First-principles data

Crystal & System & Method & Remark & Shortest Ga-N bond distance [angstrom] & max. Ga-N bond distance [angstrom] & Ga–Br(ads) bond length [angstrom] \\
\hline
clean (101̄0)-oriented GaN surface & surface Ga atom (bonded to 3 N, and to Br of the adsorbate; 0.1 Å above the adsorbate-free surface's top heavy atom) beside reacted HBr (split into Br (on Ga) and H (on N)), adsorption density 1.01 nm⁻² & r2SCAN+rVV10 & other products may be lower & 1.94 & 1.95 & 2.32 \\